Calculated properties

Crystal  Space group  Case  Method  Remark  Result
LaAlO3  Cmcm  Mg on Al's site, site 4c at 0 0.41 0.25, in the growth that favours it most  r²SCAN with HSE06 band edges  further charges may be stable  formation energy for E_F in the middle of the band gap 0.26 eV
BOS  No. 1  (01-1) face, O-terminated, with O and 2 B beneath, from the bulk band edges  HSE06  -  E_vac − E_VBM 6.43 eV
SixCr1−xSe2 (x = 0.75)  No. 14  random substitutional alloy  r²SCAN+rVV10  -  mean atomic volume 26.9 Å^3/atom
AlVO4  No. 82  (100) face, terminated by half a plane of O, with O beneath, from the bulk band edges  r2SCAN  -  E_vac − E_VBM 8.88 eV
C10H18Cu2N4O10  P-1  (01-1) surface, ending in H (out of H2O2) over O (out of NHO), H, half a plane of H, H, N, NH (out of NHO), Cu, HO2 (out of H2O2) and H  r²SCAN+rVV10  -  Cu magnetic moment (topmost sites, within atomic spheres) 0.64 μ_B
MnF4  I41/a  (110) surface, ending in half a plane of F over half a plane of F, F and F, from the bulk band edges  r²SCAN+U  -  EA 8.80 eV
SrHg3  No. 194  (10-10) face, terminated by 2 Hg, with Hg beneath  r2SCAN  -  directionally averaged tensile surface stress 0.5 N/m
Sm3DyHo4  No. 31  Dy–Sm antisite pair, charge: 0  r2SCAN  -  energy required to interchange two atoms on nearby lattice sites 0.00 eV